Calculated properties

Q: What does HSE06 on r²SCAN+rVV10 geometries give for Ca/Nb co-substituted Pca2₁ ZrO2 (Ca on 3.12% of cation sites, Nb on 6.25% of cation sites) (stress-free, one quasi-random Zr29Nb2CaO64 cell, uniform polarization reversal with oxygen crossing the cation planes, through Pbcm)?
A: The calculated band gap (at the transition state) is 4.75 eV.

Task: estimate the HSE06 on r²SCAN+rVV10 geometries result for ZrO2 + 12.5 at.% Sc (cation basis), orthorhombic Pbca, antipolar, with 3.12% of O sites empty to balance the dopant charge (clamped to the polar phase's (001) plane at 0% biaxial strain, in its own lowest orientation, one quasi-random Zr28Sc4O62 cell) (remark: not checked against measurements).
Answer: calculated band gap (counting any defect levels) 5.23 eV

Task: estimate the r2SCAN result for an α-In2Se3-type In2S2Se monolayer ordered S-In-S-In-Se upward (the polar form is the one with its fourfold metal below, in the reversed form with its fourfold metal above, on the polar form's lattice) (remark: not checked against measurements).
Answer: calculated band gap 1.88 eV

Task: estimate the HSE06 on r²SCAN+rVV10 geometries result for cation-deficient rocksalt ZnO with 8.33% La and 4.17% compensating vacancies on the cation sublattice (stress-free, one quasi-random Zn42La4O48 cell) (remark: this method missed its lab check).
Answer: calculated band gap (counting any defect levels) 3.06 eV

Task: estimate the r2SCAN result for the polar Pca2₁ phase of HfO2 with 12.5 cat.% Y and compensating vacancies on 3.12% of O sites ((111) film at +2% biaxial strain, one quasi-random Hf28Y4O62 cell) (remark: not checked against measurements).
Answer: calculated band gap (counting any defect levels) 4.34 eV

Q: What does PBEsol give for orthorhombic Hf0.5Zr0.5O2 (space group Pbca, antipolar) (clamped to the polar phase's (011) plane at -1% biaxial strain, in its own lowest orientation, one quasi-random Hf16Zr16O64 cell) (remark: not checked against measurements)?
A: The calculated band gap is 3.99 eV.

Task: estimate the HSE06 on r²SCAN+rVV10 geometries result for Y/W co-substituted Pca2₁ Hf0.5Zr0.5O2 (Y on 12.5% of cation sites, W on 6.25% of cation sites) (stress-free, one quasi-random Hf13Zr13Y4W2O64 cell) (remark: not checked against measurements).
Answer: calculated band gap (counting any defect levels) 3.81 eV

Q: What does HSE06 on r²SCAN+rVV10 geometries give for Hf0.5Zr0.5O2 + 3.12 at.% Ba (cation basis), orthorhombic Pbca, antipolar, with 1.56% of O sites empty to balance the dopant charge (clamped to the polar phase's (001) plane at +1% biaxial strain, in its own lowest orientation, one quasi-random Zr16Hf15BaO63 cell) (remark: not checked against measurements)?
A: The calculated band gap (counting any defect levels) is 5.51 eV.

Task: estimate the HSE06 on r²SCAN+rVV10 geometries result for Hf0.5Zr0.5O2 (polar orthorhombic, No. 29) doped with La on 6.25% of cation sites and H on 3.12% of anion sites (stress-free, one quasi-random Hf15Zr15La2O62H2 cell, uniform polarization reversal through the tetragonal structure).
Answer: calculated band gap (at the transition state) 5.63 eV

Task: estimate the r²SCAN+rVV10 result for nonpolar orthorhombic Pbcn ZrO2 co-doped with 6.25% Sc on the cation sublattice and 3.12% Cl on the anion sublattice (stress-free, one quasi-random Zr30Sc2O62Cl2 cell) (remark: not checked against measurements).
Answer: calculated band gap (counting any defect levels) 4.72 eV

Q: What does optB86b-vdW give for a HfSSe (S-Hf-Se from the bottom) on GaSe bilayer with the GaSe layer on AbbA and the HfSSe layer on BaC sites (sites lettered from the bottom, anions in capitals, strained to a common lattice) (remark: not checked against measurements)?
A: The calculated band gap is 0.85 eV.

Q: What does HSE06 on r²SCAN+rVV10 geometries give for tetragonal (P42/nmc) ZrO2 co-doped with 6.25 at.% Sc and 3.12 at.% Mo (cation basis) (stress-free, one quasi-random Zr29Sc2MoO64 cell) (remark: not checked against measurements)?
A: The calculated band gap (counting any defect levels) is 3.69 eV.